Compound & Symmetry & Case & Method & Remark & Result & observed \\
\hline
Pd$_{2}$Pt$_{3}$Ni$_{2}$ & I4mm, no. 107 & - & HSE06 & - & mean density of states in a window of roughly ±0.2 eV centred on E$_{F}$ 0.575 states/eV per atom; spin polarization near the Fermi level -55.20 %; maximum site-projected spin moment 1.028 μ_B & - \\
FeAgO$_{4}$ & I-4, no. 82 & +0.8% biaxial strain in the (100) plane & HSE06 & - & magnetic moment 0.17 Bohr magnetons per atom & - \\
Pb$_{4}$MgSe$_{2}$Te$_{3}$ & I4mm, no. 107 & - & GFN1-xTB (tight binding) & - & cell volume per atom 27.1 Å3/atom & - \\
MgGa$_{2}$SiN$_{4}$ & I-42m, no. 121 & - & r2SCAN & - & cell volume per atom 11.0 Å3/atom & - \\
C$_{12}$F$_{8}$N$_{4}$S$_{2}$ & C2/m, no. 12 & at 1.5 GPa & r2SCAN+D3(BJ) & - & cell volume per atom 11.6 Å3/atom & - \\
SrMoF$_{6}$ & R-3m, no. 166 & - & r2SCAN+rVV10 & - & mean density of states in a window of roughly ±0.2 eV centred on E$_{F}$ 0.733 states/eV per atom; spin polarization near the Fermi level 100 %; maximum site-projected spin moment 1.734 μ_B & - \\
RbCdCl$_{2}$Br & P4/mmm, no. 123 & - & r2SCAN+D3(BJ) & - & cell volume per atom 29.4 Å3/atom & - \\
NpIr$_{2}$Si$_{2}$ & P4/nmm, no. 129 & +2.25% uniaxial strain along [001] & r2SCAN & not the ground state & mean density of states in a window of roughly ±0.2 eV centred on E$_{F}$ 0.758 states/eV per atom; spin polarization near the Fermi level 42.46 %; maximum site-projected spin moment 3.476 μ_B; elastic strain energy 5.564 meV atom⁻¹; applied uniaxial stress (σ > 0 for tension) 4.636 GPa & - \\
MnNi$_{2}$In$_{3}$ & P4/mmm, no. 123 & at 4.5 GPa & PBEsol & - & mean density of states in a window of roughly ±0.4 eV centred on E$_{F}$ 0.532 states/eV per atom; maximum site-projected spin moment 3.067 μ_B & - \\
HfTi$_{2}$SiO$_{8}$ & Pmmn, no. 59 & on the lattice of HfSn2SiO8 & PBEsol & - & absorption edge at α = 10 μm⁻¹ 2.568 eV; reflectance (589 nm) 23.32 %; 589 nm refractive index 2.867; extinction coefficient at 589 nm 0.052; 193 nm refractive index 2.065; extinction coefficient at 193 nm 1.318 & - \\
C$_{2}$N$_{4}$O$_{4}$S$_{3}$ & C2/c, no. 15 & - & LDA & - & CBM effective mass 2.29 mₑ & - \\
wurtzite AlAs & P6$_{3}$mc, no. 186 & +1% uniaxial strain along [0001] & PBEsol & - & min. optical phonon freq. at Γ (imag. as negative) 68.52 cm^-1; average high-frequency dielectric constant 9.571; mean long-wavelength refractive index 3.094 & unstrained AlAs (F-43m): electronic permittivity 8.16 (300 K); unstrained AlAs (zincblende, F-43m): refractive index 3.178 (300 K) \\
C6Br3I3 & C2/c & - & r2SCAN+D3(BJ) & - & ΔH$_{f}$ 0.14 eV/atom & - \\
AlBiTe & Pnma, no. 62 & - & B3PW91 & - & theoretical lowest direct bandgap 2.022 eV; median photon energy of the optical transitions 4.314 eV & - \\
Gd2CuO4 & I4/mmm & -2.4% uniaxial strain along [100] & OFR2 & - & magnetic moment 2.00 Bohr magnetons per atom & - \\
B$_{3}$AlSb$_{3}$As & Pmm2, no. 25 & - & r2SCAN & - & cell volume per atom 19.5 Å3/atom & - \\